According to PET-OMAD-S (machine-learned potential), Sr2ZrTiO6 in I4/m (at a pressure of 4 GPa) has a mean atomic volume of 12 Å3/atom.

According to PBEsol, Mg4CdZnAs4 in Pm ((100) plane strained biaxially by -1.5%, remaining dimensions unchanged) has a hole effective mass (harmonic mean over directions) of 0.287 m_0, an energy relative to the unstrained structure of 4.239 meV per atom and a mean biaxial stress (tension positive) of -2.160 GPa.

According to PBEsol, FeCoB2 in Pmn21 ((010) biaxial strain, ε = +0.75%) has a mean density of states in a window of roughly ±0.2 eV centred on E_F of 0.646 states/eV per atom, a spin polarisation of the electronic states near the Fermi level of -72.08 %, a highest spin magnetic moment among all atomic sites of 1.096 Bohr magnetons, an energy relative to the unstrained structure of 1.167 meV per atom and a mean biaxial stress (tension positive) of 3.270 GPa.

According to PBEsol, NbV in Cmmm has a mean density of states in a window of roughly ±0.2 eV centred on E_F of 1.504 states/eV per atom and an average v_F of 4.193 10⁵ m/s.

According to MACE-MPA-0 (machine-learned potential), RuCo2IrSi8 in Pmmm has a G_Hill of 33.57 GPa and an aggregate Young's modulus Y (VRH) of 94.43 GPa.

According to SevenNet-l3i5 (machine-learned potential), Ti7NiSi8 in Cm ((001) biaxial strain, ε = -3%) has a mean atomic volume of 14 Å3/atom.

At the PBE level, alpha-manganese(II) sulfate ((100) biaxial strain, ε = +1.5%) shows a net magnetic moment μ of 0.8 μ_B/atom.

According to rSCAN, In4SeS3 in P3m1 has a calculated min. direct gap of 1.027 eV.